crystal; case; method; remark; adsorption-induced vacuum level shift ΔE_vac (relative to the surface without adsorbate) [eV]
bare Ge(100), with buckled dimers (p(2×2)); reacted AlMe2Cl (split into CH3AlCl (on Ge) and CH3 (on Ge)), coverage 0.78 per nm²; r2SCAN on r2SCAN+rVV10 geometries; other products may be lower; 0.36
Si(100)-(2×1), with one H on each dimer atom; adsorbed product of the step Si-H* + Hf(MeCp)2Me(OMe) → Si-Hf(MeCp)2(OMe)* + CH4, coverage 0.85 per nm²; r2SCAN on r2SCAN+rVV10 geometries; the product may have lower forms; -1.18
α-cristobalite SiO₂(101) surface with 4.9 single silanol groups per nm²; adsorbed product of the step O-Hf(NEtMe)3* + H2Se → O-Hf(NEtMe)2(SeH)* + HNEtMe (earlier: Hf(NEtMe)4 binds at O-H and loses NEtMe as HNEtMe), at a coverage of 0.61/nm²; r2SCAN on r2SCAN+rVV10 geometries; the product may have lower forms; -0.12
amorphous Al₂O₃ bearing 7.2 OH groups per square nanometer; reacted MeSO3H (split into CH3O3S (on Al) and H (on O)), at a coverage of 0.90/nm²; r2SCAN on r2SCAN+rVV10 geometries; "one small patch, and a learned potential made the glass; the surface is metastable, as it has a lower form; other products may be lower"; -0.60
AlN(101̄0) with 1 ML of NH₂ on Al and 1 ML of H on N (1 ML = one per top-layer atom of that element); adsorbed product of the step N-H* + WF6 → N-WF5* + HF, at a coverage of 1.08/nm²; r2SCAN on r2SCAN+rVV10 geometries; the product may have lower forms; 2.23
clean GaN(101̄0) slab; adsorbed product of the step SiMe3(NMe2) → SiMe3* + NMe2*, at a coverage of 1.01/nm²; r2SCAN on r2SCAN+rVV10 geometries; the product may have lower forms; -0.39
Si₀.₅Ge₀.₅(100)-2×1 with 1 ML of H (one on every dimer atom); intact adsorbed ZrCl4, at a coverage of 0.82/nm²; r2SCAN on r2SCAN+rVV10 geometries; one random arrangement of the alloy; 0.40
amorphous HfO2 with 6.7 OH per nm²; intact adsorbed EtCOOH, coverage 0.84 per nm²; r2SCAN on r2SCAN+rVV10 geometries; one small patch, and a learned potential made the glass; -0.17
hydroxylated wurtzite ZnO(0001) with a bridging OH density of 5.6 × 10¹⁴ cm⁻²; reacted EtSH (split into C2H5S (on Zn) and H (on O)), at a coverage of 0.92/nm²; r2SCAN on r2SCAN+rVV10 geometries; "the slab has an unscreened polarization field; other products may be lower"; 0.68
clean a-InGaZnO₄ slab; reacted HF (split into F (on In and Zn) and H (on O)), at a coverage of 0.86/nm²; r2SCAN on r2SCAN+rVV10 geometries; "one small patch, and a learned potential made the glass; other products may be lower"; -0.82
amorphous Si₃N₄ with NH₂ and NH surface densities of 4.3 and 4.3 nm⁻², respectively; intact adsorbed AlEt3, at a coverage of 0.86/nm²; r2SCAN on r2SCAN+rVV10 geometries; "one small patch, and a learned potential made the glass; the surface is metastable, as it has a lower form"; 1.10
OH/4H-SiC(0001) (1 OH on every top-layer Si); intact adsorbed AlEt3, at a coverage of 1.02/nm²; r2SCAN on r2SCAN+rVV10 geometries; an idealized termination; 0.68
bare TiO₂ anatase (101) surface; adsorbed product of the step HfCl3* → HfCl2* + Cl* (earlier: HfCl4 dissociates at its bond to Cl), at a coverage of 0.86/nm²; r2SCAN on r2SCAN+rVV10 geometries; the product may have lower forms; 0.97